Compound, Space group, System, Theory, Remark, DOS within ~0.4 eV of E_F [states/eV per atom]
SrMg6Sn2, P4/mmm, "Bi substituting for Sn, 1 in 8", vdW-DF2, doubtful, 0.381
beta-cobalt monoaluminide, -, "vanadium substituting for aluminum, sublattice concentration 1/16", PBEsol, -, 0.642